Calculations on the Ni(001) surface (t_film = 5.2 Å) with DFT-PBE yield a magnetization M of 0.72 Bohr magnetons per atom. With PW91, we obtain for RuCo [P2/m] a magnetization M of 0.50 Bohr magnetons per atom. With DFT-PBE, we obtain for the MnP2Ru(010) surface [Pmc21] (t_film = 12.2 Å) a magnetization M of 0.18 Bohr magnetons per atom. With DFT-PBEsol, we obtain for MnO4Ti2 [Fd-3m] a magnetization M of 0.53 Bohr magnetons per atom.